r2SCAN meta-GGA predicts that a near-interface O vacancy with N incorporated in an amorphous Al₂O₃/bixbyite In₂O₃(001) stack (site in bixbyite In₂O₃, depth 7.3 Å, origin at interface 1) (remark: one site in one model; the same calculation in HSE06 missed its lab check) has an ε(+2/0) above EV of bixbyite In₂O₃ of 0.73 eV and an ε(0/-1) above EV of bixbyite In₂O₃ of 1.29 eV. a mean-field microkinetic model on optB88-vdW//rev-vdW-DF2 (worse than guessing on published processes) predicts that thermal ALD of ruthenium on Ru(101̄5) with bis(ethylcyclopentadienyl)ruthenium as the precursor and N₂H₄ as the co-reactant (doses: 10 Pa for 2 s then 100 Pa for 10 s, with 5 s purges) (remark: this model missed its lab check; every site acts as a step edge in the model; the precursor already loosens a ligand as it lands; the model has no sink for the precursor's carbon, so any that stays limits growth) has a lower bound of the atomic layer deposition temperature window, scanned over 50–400 °C of 400 °C. transition-state theory on optB88-vdW//r2SCAN+rVV10 gives the reaction [C2F3O2]* + HfCp(NMe2)3 → NMe2* + [C2F3O2]Hf(C5H5)(NMe2)2 (HfCp(NMe2)3 = (cyclopentadienyl)tris(dimethylamido)hafnium) at a full inhibitor layer of CF3COOH (bound by CF3COOH + NH2* → C2O2F3* + NH3; 3.4 per nm²) on amorphous Si₃N₄ surface with 4.3 NH₂ nm⁻² and 4.3 NH nm⁻² (surface cell area 1.16 nm², p = 10 Pa) (remark: not checked against measurements; a higher saddle may lie on the way; its edge-sharing tetrahedra may be unusually reactive; one patch of a glass that a learned potential made; the slab has a lower form; with estimated vibrations) a log10 of the first-order rate constant for reaction of the adsorbed species, in s⁻¹, at 250 °C of -17.5. LC-ωPBE-D3(BJ)/SMD//B3LYP-D4 predicts that Si–C bond cleavage in the SiC or SiCO cluster model SiF₃-CH(SiH₃)₂ by OH⁻ in aqueous solution (associative attack at 1 molar etchant, with 3 more water molecules included explicitly) (remark: this method missed its lab check; no saddle was found, so a constrained structure stands in for it) has a Gibbs free energy of the first transition state (Si-O bond formation) relative to the separated reactants at 25 °C of 42.0 kJ/mol. r2SCAN+rVV10 predicts that wz-Ga₀.₇₅Sc₀.₂₅N with a cation-site Lu concentration of 2.08% (0 GPa, Ga₃₅Sc₁₂LuN₄₈ quasirandom supercell, single configuration) (remark: not checked against measurements) has a κ⊥ (static, perpendicular to c, fixed strain) of 10.45 and a c-axis static dielectric constant, strain-clamped of 12.67. ωB97M-V//ωB97X-D3(BJ) gives the gas-phase dissociative electron attachment e⁻ + BHFCl → BHF + Cl⁻ (remark: not checked against measurements) a thermochemical threshold at 0 K of 1.80 eV. PBEsol on r2SCAN+rVV10 geometries predicts that a complex of one gallium vacancy and one oxygen atom substituting for nitrogen at the (101̄0)-oriented 180° domain wall of wurtzite GaN (zigzag IDB* with a defect of charge -2 per 99 Å² of wall, located at (0.333, 0.667, 0) and (-0.333, 0.333, 0) in non-polar parent coordinates) (remark: not checked against measurements; uncorrected for its images' field, which can attract the wall) has an E_bind (defect–wall, positive when attractive) of 0.652 eV and an absolute energy difference between the two domains of 0.000 eV. DFT (PBEsol) predicts that Fe substituting for Ti in B1 titanium carbide (remark: not checked against measurements) has a change in defect formation energy at -1.5% volumetric strain under hydrostatic deformation of -96 meV, a change in defect formation energy at +1.5% volumetric strain under hydrostatic deformation of 91 meV, a strain-induced change in formation energy, (001) biaxial strain of -2% of -217 meV, a strain-induced change in formation energy, (001) biaxial strain of +2% of 171 meV, a formation energy relative to the unstrained crystal at -1% strain under [100] uniaxial stress of -42 meV and a formation energy relative to the unstrained crystal at +1% strain under [100] uniaxial stress of 37 meV. rev-vdW-DF2 predicts that CH3OH adsorbed on Mo(110) precovered with 5.3 Br per nm² (1.12 nm² cell) (remark: the layer rearranges into a higher form than its reference, and a lower one may exist) has a minimum adsorbate–surface O–Mo distance of 2.24 Å, a max. C-H bond length (adsorbate) of 1.10 Å, a d_C–O of the adsorbed species of 1.45 Å and a d_O–H of the adsorbed species of 0.98 Å. PBE0-D3(BJ) predicts that gaseous Ga(Me-amd) (Me-amd: N,N'-dimethylacetamidinato) has a dipole moment of 2.85 D, a HOMO level of -5.66 eV, a calculated HOMO-LUMO energy gap of 4.71 eV, a ZPVE of 340.9 kJ/mol, a standard entropy S° at 298 K of 411 J/(mol K) and a calculated harmonic wavenumber of the strongest IR absorption band of 1590 cm-1. DD-PBE0 predicts that an O vacancy holding two H in amorphous In-Ga-Zn oxide (In:Ga:Zn = 1:3:2) (remark: a learned potential made the glass; not checked against measurements) has a spread (1σ) over sites in the reaction energy per H of H₂ gas filling the vacancy, with charge 0 empty and 0 filled and the Fermi energy at the CBM of 0.08 eV and a spread (1σ) over sites in the reaction energy per H of H₂ gas filling the vacancy, with charge +2 empty and 0 filled and the Fermi energy at the CBM of 0.31 eV. r2SCAN meta-GGA gives scandium on a tantalum site at a coherent twin boundary (CTB) on (112) in tantalum in Im3̄m (after in-plane rigid-body translation from the ideal configuration) a Bader charge of Sc at the site nearest the fault plane of 1.35 e, a dNN(Sc), site closest to fault plane of 2.879 Å, a scandium Bader net charge away from the fault (bulk-like site) of 1.35 e, a distance between Sc and its closest neighboring atom, far from the fault of 2.928 Å and a relaxation volume far from the fault of 3.6 Å3. r2SCAN meta-GGA predicts that an H atom (of a hydroxyl; nearest O at 0.963 and 2.64 Å; its O has Zn at 1.95 Å (which has 4 O), In at 2.19 Å (6 O)) at interstitial H (charge -1; as a hydroxyl; nearest metals Zn at 2.5 Å, Ga at 2.7 Å, In at 2.9 Å, Ga at 3.3 Å and Ga at 3.6 Å) in InGaZnO₄ in a low-density amorphous state at 5.24 g/cm³ (remark: such values missed their lab check, which had only other elements; a learned potential made the glass; metals trap two of the electrons, and in HSE06 such forms are almost never as stable as charge +1; includes a lasting rearrangement of the glass) has a ²H NMR quadrupolar coupling parameter C_Q of 0.313 MHz and an EFG asymmetry parameter η of 0.07. ωB97X-D3(BJ) predicts that gaseous HfCl4(OMe2)⁻ (doublet, anion of: tetrachloro(dimethyl ether)hafnium) has a widest Cl–Hf–O angle of 158 deg. r2SCAN+rVV10 predicts that the reaction CH3(g) + H* → CH4(g) (abstraction by a radical) at a surface Si atom at a step's edge on stepped H-terminated 4H-SiC(0001̄) surface with bilayer-high steps (2.62 nm² slab cell) has a qB(reacting Si, TS) of 2.72 e, a qB(reacting H, TS) of -0.50 e and a qB(reacting C, TS) of -0.11 e. ωB97M-V//ωB97X-D3(BJ) predicts that cleavage of free MgF₂⁺ into MgF and F with the charge retained on the F fragment (remark: not checked against measurements; unsure, as CCSD(T) disagrees) has a 0 K dissociation energy of 10.80 eV.